Computed values

Calculations on gaseous TiClBr2⁺ (singlet, cation of: dibromochlorotitanium) with ωB97X-D3(BJ) yield a Hirshfeld atomic charge of Ti of 0.71 e, a Hirshfeld atomic charge of Cl of 0.05 e and a Hirshfeld charge per Br atom of 0.12 e.